Calculated properties

r2SCAN gives N₂PtY₂ in I4/mmm a N(E_F) of 0.052 per eV per atom.
r2SCAN gives Co₂Hf₂Sn in P4/mbm a plasma frequency ω_p of 2.82 eV, a square root of the mean-square Fermi velocity of 4.77 ×10⁵ m/s, a ρλ of 31.7 ×10⁻¹⁶ Ω m², a ħω_p,min of 1.73 eV, a max. plasma freq. of 4.23 eV and a ρλ along the most favorable axis of 15.5 ×10⁻¹⁶ Ω m².
r2SCAN+rVV10 gives CF₂Ti₂ MXene a G-modulus of 54.2 GPa, a Young's modulus E of 135 GPa, a ν of 0.24, a ρ of 4.36 g/cm³, a bulk modulus −V(∂P/∂V) of 64.2 GPa and a universal elastic anisotropy (A_U) of 2.6.
r2SCAN gives AgRu₃Y₄ in P4/mmm a V/N of 21 Å3/atom.
r2SCAN gives AuCoSn₄ in P4/mmm a plasma frequency ω_p of 5.01 eV, a square root of the mean-square Fermi velocity of 7.46 ×10⁵ m/s, a ρλ of 16.4 ×10⁻¹⁶ Ω m², a ħω_p,min of 4.97 eV, a max. plasma freq. of 5.03 eV and a ρλ along the most favorable axis of 16.0 ×10⁻¹⁶ Ω m².
r2SCAN gives Ti2RhGa in Cmmm a magnetic moment of 0.0 μB/atom.
r2SCAN+rVV10 predicts that MgIn2Bi in P4/mmm has a CIE 1976 lightness of 88, a CIELAB red-green coordinate a* of 3, a CIELAB b* (+ yellow, − blue) of -4 and a chroma in the CIE L*a*b* colour space of 4.
r2SCAN gives Au₂SnSr in P6₃/mmc a G-modulus of 21.3 GPa, a Young's modulus E of 56.3 GPa, a ν of 0.32, a ρ of 9.88 g/cm³, a bulk modulus −V(∂P/∂V) of 46.8 GPa and a universal elastic anisotropy (A_U) of 0.64.